Computed values

Formula & Symmetry & Functional & Lowest optical phonon at the zone centre (negative if imaginary) [cm⁻¹] \\
\hline
In$_{2}$GaAlP$_{3}$Sb & Cm & PBEsol & 55.09 \\